OFR2 predicts that Mo2TiSiC4 (P3m1) has a DOS within ~0.2 eV of EF of 0.528 states/eV per atom. HSE06 gives PbMgSSe (R3m) (at 4 GPa) a computed direct gap Eg,dir of 1.383 eV. r²SCAN predicts that Sn2Si4GeC (Pm) (at 3 GPa) has a DOS within ~0.2 eV of EF of 0.083 states/eV per atom. r²SCAN predicts that TiMo2Cu (P4mm) has a V/N of 14.8 Å³/atom.